First-principles data

Q: What does HSE06 on r2SCAN geometries give for an In atom (with a share of the trapped electrons; neighbours O at 2.10, 2.17 and 2.28 Å; nearest metal Ga at 2.66 Å; 1.72 Å from the defect) at an O vacancy with one H 3.6 Å away (charge -1; as H on metal; the missing O was bonded to 1 In, 2 Ga and 1 Zn; the metals nearest to the vacant site are Ga at 1.3 Å, In at 1.7 Å, Zn at 2.7 Å, Ga at 3.1 Å and Zn at 3.3 Å) in amorphous In-Ga-Zn-O (In:Ga:Zn = 2:1:3) (remark: such values missed their lab check, which had only other elements; a learned potential made the glass; metals trap two of the electrons, and in HSE06 such forms are almost never as stable as charge +1; the sign means little, as η is near 1)?
A: The ¹¹⁵In quadrupolar coupling constant C_Q is -331 MHz and the EFG tensor asymmetry is 0.93.